DFT results

Calculations on an oxygen monovacancy adjacent to a strontium-on-zirconium substitution in monoclinic zirconium dioxide (space group P2<sub>1</sub>/c, #14) (charge +1, spin 1/2, on the O site with 3 Zr at a mean 2.09 Å, about C1 symmetry, nucleus: Zr with 7 O at 2.03 to 2.26 Å, 2.17 Å from the atom with the most spin) with DD-PBE0 on HSE06 geometries (remark: this charge is never the stable one; the isotropic part is numerically unsure by about 3 MHz; the isotropic part lacks core polarization) yield an isotropic ⁹¹Zr hyperfine coupling a of -1.72 MHz.